Compound  System  Method  Remark  Result
atomic H adsorbed on Si-terminated NbSi2(10-12) precovered with 11.7 Si per nm²  1.53 nm² cell  rev-vdW-DF2  the layer has a lower arrangement that the search missed  net charge of the adsorbed species by Bader analysis -0.62 e; work function shift upon adsorption -0.09 eV; highest adsorbate normal-mode frequency (harmonic approximation) 2027 cm^-1
Co(Me-amd)2 adsorbed on Co/Si-terminated CoSi(100) precovered with 10.2 H per nm²  1.56 nm² cell, Me-amd: N,N'-dimethylacetamidinate  rev-vdW-DF2  -  net charge of the adsorbed species by Bader analysis -0.93 e; work function shift upon adsorption -1.56 eV; highest adsorbate normal-mode frequency (harmonic approximation) 3076 cm^-1
SiHI2 adsorbed on Ru/Si-terminated CsCl-type RuSi(110) precovered with 3.1 PF3 per nm²  periodic surface cell of 0.97 square nanometres  rev-vdW-DF2  -  net charge of the adsorbed species by Bader analysis 0.13 e; work function shift upon adsorption -0.05 eV; highest adsorbate normal-mode frequency (harmonic approximation) 2140 cm^-1
SiH4 adsorbate on the Si termination of NiSi2(111) with an existing PF3 adlayer (1.7 PF3 nm⁻²)  periodic surface cell of 1.15 square nanometres  rev-vdW-DF2  -  net charge of the adsorbed species by Bader analysis -0.02 e; work function shift upon adsorption 0.02 eV; highest adsorbate normal-mode frequency (harmonic approximation) 2176 cm^-1
Ir(CH2CH)(acac) adsorbed on Ir(100)  acac: acetylacetonate  rev-vdW-DF2  -  net charge of the adsorbed species by Bader analysis -0.64 e; Δφ on adsorption at 1.86 nm² per adsorbate -0.79 eV; highest adsorbate normal-mode frequency (harmonic approximation) 3073 cm^-1
CHCCHCHCHC/TiN(100) with mixed N/Ti termination  -  rev-vdW-DF2  -  net charge of the adsorbed species by Bader analysis -0.74 e; Δφ on adsorption at 1.07 nm² per adsorbate 0.39 eV; highest adsorbate normal-mode frequency (harmonic approximation) 3140 cm^-1
N2O on the bare Y2O3(111) surface, bixbyite structure  undissociated, 0.52 molecules/nm²  r2SCAN+rVV10  -  net charge of the adsorbed species by Bader partitioning -0.03 e; VL shift upon adsorption -0.10 eV
HI* on CO-precovered Ru(0001), 9.8 CO nm⁻²  periodic surface cell of 1.02 square nanometres  rev-vdW-DF2  -  net charge of the adsorbed species by Bader analysis 0.34 e; work function shift upon adsorption -0.54 eV; highest adsorbate normal-mode frequency (harmonic approximation) 1858 cm^-1
CoCp(CO)2 adsorbed on fluorinated rutile TiO2(110), with 5.2 terminal F and 5.2 bridging F per nm²  coverage 0.87 per nm², intact  r2SCAN+rVV10  the gap nearly closes, so it's sensitive to the cell and method; the surface is metastable, as it has a lower form  net charge of the adsorbed species by Bader partitioning 0.93 e; VL shift upon adsorption -2.72 eV; modulus of the adsorbate's Hirshfeld-projected spin magnetic moment 0.93 μ_B
H2 adsorbed on Si-terminated MnP-type RhSi(011) (axes b < a < c) precovered with 18.9 F per nm²  1.58 nm² cell  rev-vdW-DF2  the surface itself rearranges; the layer rearranges into a lower form than its reference; an adsorbed state may be short-lived; the layer has a lower arrangement that the search missed; may include a further rebuilding of the surface  net charge of the adsorbed species by Bader analysis 0.01 e; work function shift upon adsorption -0.01 eV; highest adsorbate normal-mode frequency (harmonic approximation) 4286 cm^-1
RhCl3 adsorbed on Rh(111) precovered with 6.0 Cl per nm²  1.01 nm² cell  rev-vdW-DF2  an adsorbed state may be short-lived  net charge of the adsorbed species by Bader analysis -0.46 e; work function shift upon adsorption 0.62 eV; highest adsorbate normal-mode frequency (harmonic approximation) 347 cm^-1
GeH4 adsorbed on 4H-SiC(0001), with one H on each top Si atom  coverage 1.02 per nm², intact  r2SCAN+rVV10  -  net charge of the adsorbed species by Bader partitioning 0.00 e; VL shift upon adsorption -0.01 eV
GaMe3 adsorbed on Ge(111), with one Cl on each top Ge atom  undissociated, 0.80 molecules/nm²  r2SCAN+rVV10  -  net charge of the adsorbed species by Bader partitioning 0.01 e; VL shift upon adsorption 0.02 eV
NH2/RuAl(110) with mixed Al/Ru termination  -  rev-vdW-DF2  -  net charge of the adsorbed species by Bader analysis -0.35 e; Δφ on adsorption at 1.01 nm² per adsorbate -0.38 eV; highest adsorbate normal-mode frequency (harmonic approximation) 3412 cm^-1
Cu(P(CH3)3) adsorbed on Al-terminated θ-CuAl2(001) precovered with 10.9 Al per nm²  periodic surface cell of 1.83 square nanometres  rev-vdW-DF2  -  net charge of the adsorbed species by Bader analysis -1.03 e; work function shift upon adsorption -0.67 eV; highest adsorbate normal-mode frequency (harmonic approximation) 3026 cm^-1
CHCHC adsorbed on Al/Cu-terminated η2-CuAl (001) (b < c < a axis convention)  -  rev-vdW-DF2  -  net charge of the adsorbed species by Bader analysis -2.21 e; Δφ on adsorption at 1.23 nm² per adsorbate 0.15 eV; highest adsorbate normal-mode frequency (harmonic approximation) 3031 cm^-1
Hf(HI)NI3/HfN(100) with mixed Hf/N termination  -  rev-vdW-DF2  -  net charge of the adsorbed species by Bader analysis -1.35 e; Δφ on adsorption at 1.03 nm² per adsorbate 0.84 eV; highest adsorbate normal-mode frequency (harmonic approximation) 2096 cm^-1
oxygen adatom on oxygen-precovered molybdenum (321) (10.8 × 10¹⁴ preadsorbed atoms/cm²)  periodic surface cell of 1.67 square nanometres  rev-vdW-DF2  -  net charge of the adsorbed species by Bader analysis -1.04 e; work function shift upon adsorption -0.10 eV; highest adsorbate normal-mode frequency (harmonic approximation) 545 cm^-1
trisilylamine adsorbed on Si(110), with one H on each top Si atom  undissociated, 0.80 molecules/nm²  r2SCAN+rVV10  -  net charge of the adsorbed species by Bader partitioning 0.00 e; VL shift upon adsorption 0.00 eV
atomic H adsorbed on Al-terminated Al3Ti(110) precovered with 3.6 N(CH3)2 per nm²  1.4 nm² cell  rev-vdW-DF2  -  net charge of the adsorbed species by Bader analysis -0.77 e; work function shift upon adsorption -0.01 eV; highest adsorbate normal-mode frequency (harmonic approximation) 1370 cm^-1
hexafluorobutadiene adsorbed on bare GaN(10-10)  coverage 1.01 per nm², intact  r2SCAN+rVV10  -  net charge of the adsorbed species by Bader partitioning -0.36 e; VL shift upon adsorption 1.17 eV
cyclo[C(CHCH)CHCHCHCH] adsorbed on Ni/Si-terminated NiSi(010) (axes b < a < c)  -  rev-vdW-DF2  -  net charge of the adsorbed species by Bader analysis -2.47 e; Δφ on adsorption at 1.16 nm² per adsorbate -0.77 eV; highest adsorbate normal-mode frequency (harmonic approximation) 3073 cm^-1
Si2H6 adsorbed on the Si-terminated (111) face of C54-type TiSi2 after preadsorption of 5.9 I atoms per nm²  periodic surface cell of 1.36 square nanometres  rev-vdW-DF2  the layer has a lower arrangement that the search missed  net charge of the adsorbed species by Bader analysis -0.03 e; work function shift upon adsorption 0.01 eV; highest adsorbate normal-mode frequency (harmonic approximation) 2158 cm^-1
AlH(CH3)2 adsorbed on Al-terminated Al3Ta(110) precovered with 3.6 N(CH3)2 per nm²  1.4 nm² cell  rev-vdW-DF2  -  net charge of the adsorbed species by Bader analysis -0.96 e; work function shift upon adsorption 0.09 eV; highest adsorbate normal-mode frequency (harmonic approximation) 3021 cm^-1